Q: What does PBEsol give for BaPdZn<sub>3</sub> (Pm-3m, cubic) (at p = 6 GPa)?
A: The density of states N(E) averaged over approximately E<sub>F</sub> ± 0.2 eV is 0.519 states/eV per atom.

Q: What does HSE06 give for HfZrNbN3 (P3m1) (on the lattice of HfTiNbN3)?
A: The density of states N(E) averaged over approximately E<sub>F</sub> ± 0.2 eV is 0.263 states/eV per atom.

Task: estimate the HSE06 result for Hf6CN2 (P-31m) (-1.5% biaxial strain in the (10-10) plane).
Answer: density of states N(E) averaged over approximately E<sub>F</sub> ± 0.2 eV 0.593 states/eV per atom, elastic strain energy 9.479 meV/atom and mean biaxial stress (tension positive) -6.525 GPa

Task: estimate the LDA (VWN) result for Ni<sub>3</sub>In<sub>2</sub>Bi (P6/mmm, hexagonal) ((0001) plane strained biaxially by +0.75%).
Answer: density of states N(E) averaged over approximately E<sub>F</sub> ± 0.2 eV 0.732 states/eV per atom